amorphous In-Ga-Zn oxide (In:Ga:Zn = 1:4:1), Zn atom (bonded to 4 O; to 5 O without the defect; 2.81 Å from the defect) at interstitial H (charge -1; as H on metal; nearest metals In at 1.9 Å, In at 2.0 Å, Zn at 2.8 Å, In at 2.9 Å and Ga at 3.2 Å) by DFT-r2SCAN (remark: such values missed their lab check; a learned potential made the glass; usually not the lowest form at this charge) => nuclear quadrupole coupling constant C_Q of ⁶⁷Zn 23.4 MHz, quadrupolar asymmetry parameter ηQ 0.55
SiO2 (space group P3121), α-quartz structure, in biaxial tension in (11-20), equal strains in the plane, free along its normal by DFT-r2SCAN (remark: on a k-mesh that may miss the band edges) => calculated Eg (ε_biaxial = 6%) 5.98 eV, calculated Eg (ε_biaxial = 6.5%) 5.92 eV, calculated Eg (ε_biaxial = 7%) 5.85 eV, calculated Eg (ε_biaxial = 8%) 5.70 eV, calculated Eg (ε_biaxial = 10%) 5.35 eV, calculated Eg (ε_biaxial = 12%) 4.96 eV